Simulation summary

## WPd4Pt in No. 10
r2SCAN results
field gradient Vzz (W): -12.3 ×10²¹ V/m²
field gradient's asymmetry (W): 0.57

## Rb2NaPuBr5 in No. 36
r²SCAN+U results
field gradient Vzz (Na): 0.90 ×10²¹ V/m²
field gradient's asymmetry (Na): 0.66
quadrupole coupling size (Na): 2.27 MHz
highest NQR line (Na): 1.22 MHz

## V6FeNi in No. 200
r2SCAN results
field gradient Vzz (V): 3.91 ×10²¹ V/m²
field gradient's asymmetry (V): 0.51
quadrupole coupling size (V): 4.92 MHz
highest NQR line (V): 1.03 MHz
field gradient Vzz (Fe): 0.00 ×10²¹ V/m²
field gradient Vzz (Ni): 0.00 ×10²¹ V/m²

## BaCuScTe2Se in No. 63
r²SCAN+rVV10 results
field gradient Vzz (Te): 7.22 ×10²¹ V/m²
field gradient's asymmetry (Te): 0.36
field gradient Vzz (Se): 6.53 ×10²¹ V/m²
field gradient's asymmetry (Se): 0.04

## K2AgPuCl6 in No. 14
r²SCAN+U results
field gradient Vzz (K): -0.72 ×10²¹ V/m²
field gradient's asymmetry (K): 0.49
quadrupole coupling size (K): 1.04 MHz
highest NQR line (K): 0.543 MHz
field gradient Vzz (Ag): 1.65 ×10²¹ V/m²
field gradient's asymmetry (Ag): 0.50

## Hf2NiZn in No. 123
r2SCAN results
field gradient Vzz (Hf): -0.69 ×10²¹ V/m²
field gradient's asymmetry (Hf): 0.00
quadrupole coupling size (Hf): 56.3 MHz
highest NQR line (Hf): 12.1 MHz
field gradient Vzz (Ni): -1.40 ×10²¹ V/m²
field gradient's asymmetry (Ni): 0.00

## La3Cu2Zn7 in No. 166
r2SCAN results
field gradient Vzz (Cu): -1.93 ×10²¹ V/m²
field gradient's asymmetry (Cu): 0.00
quadrupole coupling size (Cu): 10.3 MHz
highest NQR line (Cu): 5.14 MHz

## MoCrFe4 in F-43m
r2SCAN results
field gradient Vzz (Mo): 0.00 ×10²¹ V/m²
field gradient Vzz (Cr): 0.00 ×10²¹ V/m²
field gradient Vzz (Fe): -5.92 ×10²¹ V/m²
field gradient's asymmetry (Fe): 0.00

## Ca6Mg3Ag in No. 11
r2SCAN results
field gradient Vzz (Ag): -3.48 ×10²¹ V/m²
field gradient's asymmetry (Ag): 0.22

## ordered Cs1.5K0.5HgCl4 in No. 164
r²SCAN+rVV10 results
field gradient Vzz (K): -1.67 ×10²¹ V/m²
field gradient's asymmetry (K): 0.00
quadrupole coupling size (K): 2.44 MHz
highest NQR line (K): 1.22 MHz

## La5PtZn2 in Pbam
r2SCAN results
field gradient Vzz (Zn): -1.96 ×10²¹ V/m²
field gradient's asymmetry (Zn): 0.88
quadrupole coupling size (Zn): 5.79 MHz
highest NQR line (Zn): 1.56 MHz

## C21H15FO2 in P21
r²SCAN+rVV10 results
field gradient Vzz (F): 27.2 ×10²¹ V/m²
field gradient's asymmetry (F): 0.18

## LaHS in No. 194
r2SCAN results
field gradient Vzz (La): 9.44 ×10²¹ V/m²
field gradient's asymmetry (La): 0.00
quadrupole coupling size (La): 47.0 MHz
highest NQR line (La): 10.1 MHz
field gradient Vzz (H): -0.41 ×10²¹ V/m²
field gradient's asymmetry (H): 0.00

## wurtzite mercury sulfide
r²SCAN+rVV10 results
field gradient Vzz (S): -0.01 ×10²¹ V/m²

## Ti2CrIr2PdAl2 in No. 115
r2SCAN results
field gradient Vzz (Ti): -0.18 ×10²¹ V/m²
field gradient's asymmetry (Ti): 0.21
quadrupole coupling size (Ti): 1.06 MHz
highest NQR line (Ti): 0.227 MHz
field gradient Vzz (Cr): 0.80 ×10²¹ V/m²
field gradient's asymmetry (Cr): 0.00

## C8H8Cl2CoN4S2 in No. 15
r²SCAN+rVV10 results
field gradient Vzz (Co): -4.74 ×10²¹ V/m²
field gradient's asymmetry (Co): 0.77
quadrupole coupling size (Co): 48.2 MHz
highest NQR line (Co): 9.66 MHz
field gradient Vzz (S): 18.8 ×10²¹ V/m²
field gradient's asymmetry (S): 0.71